Calculated properties

r2SCAN with HSE06 band edges run on carlfriesite (CaTe3O8), Te vacancy, 8f position, fractional coordinates 0.22, 0.09, 0.86, synthesis conditions most favouring the defect (remark: further charges may be stable) finished: energy of defect formation with the Fermi level at the gap centre = 4.83 eV
r2SCAN with HSE06 band edges run on rhombohedral beta-copper thiocyanate, F incorporated on the S sublattice (remark: further charges may be stable) finished: (-/0) thermodynamic transition level above the valence band edge = 1.05 eV, (-/0) thermodynamic transition level below the conduction band edge = 2.37 eV
hybrid DFT (HSE06) run on (102) Ga2SrSi2O8 surface (P2_1/c), outermost layer GaO2, subsurface Ga, from the bulk band edges finished: electron affinity (EA) = 2.53 eV
r2SCAN+rVV10 run on In3AgP2Se2 (P-4m2) finished: volume = 26.5 Å^3/atom
r2SCAN+rVV10 with HSE06 band edges run on Sr3ScP3 (P21/c), interstitial P (remark: further charges may be stable) finished: luminescence band width at room temperature for capture of an electron by the defect with charge +3 = 0.45 eV
r2SCAN+rVV10 with HSE06 band edges run on C16H12K2O6 (P2_1/c), H vacancy, 4e Wyckoff site, (x, y, z) = (0.19, 0.71, 0.24) finished: zero-phonon line for electron capture in charge state +1 = 2.63 eV, d_FC (electron capture, initial charge state +1) = 1.29 eV, emission peak energy for radiative electron capture in charge state +1 = 1.34 eV, luminescence band width at room temperature for capture of an electron by the defect with charge +1 = 0.76 eV
DFT (r2SCAN) run on (100) pyrite-type manganese diselenide surface (Pa-3), outermost layer Se, subsurface Mn finished: outward relaxation of surface Se atoms relative to the slab center = 0.06 Å
DFT (r2SCAN) run on strontium tetrafluoroberyllate (SrBeF4) (P2_1/c), (001) face, outermost layer F, subsurface F, Sr and BeF finished: occupied surface-state energy relative to the VBM = 0.32 eV, unoccupied surface-state depth (E_c − E_ss) = 0.34 eV, tensile surface stress τ averaged over in-plane directions = 0.9 N/m
DFT (r2SCAN) run on (100) Ga2GeO4 surface (Ama2), outermost layer half a plane of GeO, subsurface O finished: occupied surface-state energy relative to the VBM = 0.11 eV, unoccupied surface-state depth (E_c − E_ss) = 0.29 eV, tensile surface stress τ averaged over in-plane directions = 0.3 N/m
r2SCAN+U run on rhodochrosite (MnCO3) (R-3c), (01-12) surface, ending in half a plane of CO over O finished: outward relaxation of surface O atoms relative to the slab center = -0.27 Å, outward relaxation of surface C atoms relative to the slab center = -0.64 Å
DFT (r2SCAN) run on (11-1) SrLaO4 surface (Cm), outermost layer O, subsurface O and SrLa, from the bulk band edges finished: electron affinity (EA) = 4.87 eV
r2SCAN with HSE06 band edges run on beta-iron disilicide, Fe vacancy, 8f position, fractional coordinates 0, 0.19, 0.19, synthesis conditions most favouring the defect (remark: further charges may be stable) finished: energy of defect formation with the Fermi level at the gap centre = 2.66 eV
r2SCAN with HSE06 band edges run on B2AsP (P-4m2), P on B's site finished: zero-phonon transition energy for hole capture by the q = +1 defect = 0.96 eV, relaxation energy E_rel (hole capture, initial charge +1) = 0.21 eV, average phonon energy ⟨ħω⟩ for hole trapping at a defect of charge +1 = 44 meV, lower limit of the Huang-Rhys parameter for hole capture at q = +1 = 4.7, classical hole capture barrier from the configuration coordinate diagram (initial charge +1) = 0.67 eV, photoluminescence peak energy for radiative recombination of a valence-band hole with the defect in charge state +1 = 0.75 eV
r2SCAN with HSE06 band edges run on B1 yttrium mononitride, Ca incorporated on the Y sublattice finished: (-/0) thermodynamic transition level above the valence band edge = 0.00 eV, (-/0) thermodynamic transition level below the conduction band edge = 1.10 eV
hybrid DFT (HSE06) run on (010) VAg3Se2S2 surface (Cmm2), outermost layer half a plane of Ag, subsurface S, from the bulk band edges finished: E_vac − E_VBM = 6.77 eV
r2SCAN+U run on LaMnSbO6 (P312), (11-20) surface, ending in O over O and O, from the bulk band edges finished: electron affinity (EA) = 4.37 eV